First-principles data

the RPA on formation and cohesion (on r2SCAN's orbitals) run on orthorhombic TaTi2O2N [Amm2, No. 38] (remark: from hcp Ti) finished: ΔEf^RPA = -2.20 eV atom⁻¹
the RPA on formation and cohesion (on r2SCAN's orbitals) run on MoRh2 [Cmcm] finished: ΔEf^RPA = -0.25 eV atom⁻¹, RPA cohesive energy = 6.13 eV atom⁻¹